1. Mn₂TeCl₂ in I-4m2: hybrid DFT (HSE06) calculated band gap Eg 3.25 eV
2. HfAlScMgO₆ in R3, (01-15)-oriented surface: DFT (r2SCAN) surface energy σ 1.67 J m-2
3. ScAuMgSiS₄ in P2₁/c: r2SCAN+rVV10 E_form -1.27 eV atom⁻¹
4. NiFe₃B₂ in Fmm2: DFT (r2SCAN) V/N 9.0 Å³/atom
5. KTlBr4 in I41/a: r2SCAN+rVV10 ρ 4.48 g/cc, cohesive energy 2.60 eV atom⁻¹
6. MoScO₄F in Pnma, (100)-oriented surface: DFT (r2SCAN) surface energy σ 0.40 J m-2
7. Zn3InSi in Amm2: DFT (r2SCAN) ρ 6.26 g/cc, decomposition energy (negative if stable) 49 meV atom⁻¹, cohesive energy 2.25 eV atom⁻¹, density of states at the Fermi energy 0.27 per eV per atom
8. TiRu2O6 in P42/mnm: r2SCAN+U max. atomic moment 1.14 Bohr magnetons, Js 0.00 T, energetic preference for ferromagnetism over the lowest-lying alternative ordering -127 meV per magnetic atom